Compound  Symmetry  Method  Remark  Result
GaAg$_{11}$GdAs$_3$Se$_{16}$(1 0 0) slab  Cm, #8  DFT-r2SCAN  may be polar  specific surface energy 0.25 J m-2
Ru$_2$CuI$_6$  Cm, #8  DFT-r2SCAN  the magnetic order is undecided  maximum local moment m$_{max}$ 0.30 μ_B; magnetic polarization J 0.04 T; abs((N_↑ − N_↓)/(N_↑ + N_↓)) at E$_F$ 87 %; min(E$_{non}$-FM) − E$_{FM}$ 2 meV per magnetic atom
Pt$_2$Sm$_5$Sb  I4/mcm, #140  DFT-r2SCAN  4f moments left out  net magnetic moment μ 0.00 μB/atom
Ga$_6$AgSr  P4/mmm, #123  DFT-r2SCAN  -  modulus of elasticity in shear 24 GPa; E-modulus 64 GPa
PdRaSi  Pnma, #62  DFT-r2SCAN  -  bulk modulus 43 GPa
PtLaGe  P6$_3$/mmc, #194  DFT-r2SCAN  -  modulus of elasticity in shear 32 GPa; E-modulus 87 GPa
AlLiSiO$_4$  I$\bar{4}$, #82  DD-r2SCANH  -  calculated E$_{gap}$ 9.82 eV
Ba2BiO2(AsO4)  Cmc21  DFT-r2SCAN  -  bulk modulus 46 GPa
BiY$_3$O$_6$  Ia$\bar{3}$, #206  DFT-PBEsol  -  modulus of elasticity in shear 56 GPa; E-modulus 150 GPa
KSc2Hf2N5  R-3m  DFT-r2SCAN  -  net magnetic moment μ 0.00 μB/atom
TlSi$_{24}$As$_8$  P$\bar{3}$m1, #164  DFT-r2SCAN  -  modulus of elasticity in shear 19 GPa; E-modulus 49 GPa
SiOS$_3$  P3$_1$, #144  DFT-r2SCAN  -  average volume per atom 25.9 Å³ per atom
PbTlPt(1 1 0) slab  P4/mbm, #127  r2SCAN+rVV10  -  specific surface energy 0.65 J m-2
Mn$_{14}$CuS$_{14}$At  I$\bar{4}$, #82  r2SCAN+U  -  maximum local moment m$_{max}$ 4.30 μ_B; magnetic polarization J 0.00 T; min(E$_{non}$-FM) − E$_{FM}$ -95 meV per magnetic atom
SnCa$_2$Ba$_2$Te$_5$  C2, #5  DFT-HSE06  -  average volume per atom 37.4 Å³ per atom
Ir$_8$CuO$_{18}$  P2/m, #10  DFT-r2SCAN  -  density 10.09 g/cm³; energy relative to competing phases 43 meV/atom; cohesive energy (E$_{coh}$) 5.02 eV per atom; density of states at the Fermi level 0.43 per eV per atom
MoZr$_7$B$_{16}$  P6/mmm, #191  DFT-r2SCAN  -  E$_{form}$ -0.96 eV per atom
Ta$_3$K$_2$Se$_6$  P$\bar{6}$2m, #189  DFT-r2SCAN  -  E$_{form}$ -1.12 eV per atom
Bi12TaO20  I23  r2SCAN+rVV10  -  density 9.34 g/cm³; energy relative to competing phases 43 meV/atom; cohesive energy (E$_{coh}$) 4.40 eV per atom; density of states at the Fermi level 0.14 per eV per atom
Ca3Mg5F16  C2/c  r2SCAN+rVV10  -  bulk modulus 96 GPa
RhAlBiYO$_6$  P$\bar{1}$, #2  DFT-r2SCAN  -  bulk modulus 205 GPa
β-copper pyrovanadate(1 0 0) slab  C2/c, #15  r2SCAN+U+rVV10  -  specific surface energy 0.81 J m-2
ZnY$_2$Se$_4$  R$\bar{3}$m, #166  DFT-r2SCAN  -  average volume per atom 27.1 Å³ per atom
PaCu$_2$RbS$_4$  C2/m, #12  DD-r2SCANH with spin-orbit coupling  -  smallest vertical gap relative to the band gap E$_g$, both from DD-r2SCANH 0.23 eV